DFT results

| compound | symmetry | functional | result |
|---|---|---|---|
| NbO2F | Cc | r²SCAN shifted to the HSE06 gap | real part of the refractive index for E ∥ b at 589 nm 1.88; RI at 589 nm (along c) 2.05; n(589 nm) for E ⊥ bc 2.25 |
| La3Ni2IrZn3 | P-62m | r²SCAN | stiffness matrix element C11 103 GPa; stiffness matrix element C12 58.2 GPa; stiffness matrix element C13 68.8 GPa; stiffness matrix element C33 123 GPa; stiffness matrix element C44 37.6 GPa |
| Sc7S | Cmcm | r²SCAN | sulfur electric field gradient (V_zz) -2.38 ×10²¹ V/m²; S quadrupolar asymmetry parameter η_Q 0.29; S quadrupolar coupling constant C_Q (absolute value) 4.00 MHz; max. NQR freq. (S) 2.03 MHz |
| CoNi2InB | P4/mmm | r²SCAN | CIELAB lightness L* 74; color coordinate a* 1; colour coordinate b* 3; CIELAB chroma C* 3 |